r²SCAN gives a freestanding sheet of GeSe (germanium monoselenide) a valence band maximum below the vacuum level of 4.29 eV.

GGA-PBE predicts that a freestanding sheet of SeTeW has a valence band maximum below the vacuum level of 4.75 eV.

DFT-LDA gives a freestanding sheet of SnO (stannous oxide) a valence band maximum below the vacuum level of 5.28 eV.

GGA-PBE predicts that a freestanding sheet of GeS (germanium(II) sulfide) (-1.2% uniaxial strain in its plane, at right angles to a shortest lattice vector) has a valence band maximum below the vacuum level of 4.53 eV.

GGA-PBEsol gives a freestanding sheet of PPb a valence band maximum below the vacuum level of 5.34 eV.

HSE06@PBE predicts that a freestanding sheet of PbO (lead monoxide) (-3% uniaxial strain in its plane, at right angles to a shortest lattice vector) has a valence band maximum below the vacuum level of 5.40 eV.

DFT-LDA gives a sheet of GaTe a valence band maximum below the vacuum level of 5.52 eV.

GGA-PBE gives a freestanding sheet of S4SnZr a valence band maximum below the vacuum level of 6.58 eV.